Simulation summary

(101)-oriented alpha-cristobalite SiO₂ with 4.9 Q3 Si-OH surface sites per nm², band of the O-H stretch of weakly hydrogen-bonded OH bonded to Si (the higher in wavenumber of 2 such; one mode per cell) at the reacting site before the step O-SiMe3* + AlMe2(OiPr) → O-AlMe(OiPr)* + SiMe4 (earlier: SiMe3(NMe2) binds at O-H and loses NMe2 as HNMe2), 1.6 nm² supercell
functional: rev-vdW-DF2
remark: not checked against measurements
IR intensity per cell from the dynamic dipole normal to the surface: 1.2 km/mol